Simulation summary

GeHfO4 (P-42_1m, tetragonal) / GGA-PBEsol / mh* (harmonic average over directions): 1.904 mₑ / shear modulus (VRH average): 115.7 GPa / Hill-averaged Young's modulus: 296.0 GPa / elastic stiffness coefficient c11: 288.8 GPa / elastic stiffness coefficient c12: 181.5 GPa
In5P4As (I-4m2, tetragonal), biaxial ε∥ = +1.5%, (001) plane / r²SCAN / mh* (harmonic average over directions): 0.124 mₑ / strain energy per atom: 3.109 meV atom⁻¹ / direction-averaged in-plane stress σip (positive for tension): 1.270 GPa
elpasolite (dipotassium sodium aluminum hexafluoride), biaxial ε∥ = +2%, (111) plane / PBE+D3(BJ) (remark: doubtful) / mh* (harmonic average over directions): 3.885 mₑ
MgGeO2 (P4mm, tetragonal) / GLLB-SC / mh* (harmonic average over directions): 1.865 mₑ
YLaSiGeO7 (P1, triclinic) / GGA-PBEsol (remark: doubtful) / mh* (harmonic average over directions): 2.195 mₑ
B1 rubidium hydride, biaxial ε∥ = +1.5%, (001) plane / r²SCAN / mh* (harmonic average over directions): 0.959 mₑ
ScCu2GaO4 (P-3m1) / SCAN (remark: doubtful) / mh* (harmonic average over directions): 1.403 mₑ
YAlN2 (I4_1/amd, tetragonal) / WC / mh* (harmonic average over directions): 0.425 mₑ
Cs2FCl (R-3m, rhombohedral) / vdW-DF-cx (remark: doubtful) / mh* (harmonic average over directions): 2.474 mₑ
KScAg4O4 (I-4m2, tetragonal) / GGA-PBEsol (remark: doubtful) / mh* (harmonic average over directions): 1.831 mₑ
In4GaN5 (R-3m) / DFT-LDA (remark: doubtful: the gap is so narrow that the bands may be inverted) / mh* (harmonic average over directions): 0.549 mₑ
NaGaF4 (Cmcm, orthorhombic) / GGA-PBEsol (remark: doubtful) / mh* (harmonic average over directions): 6.693 mₑ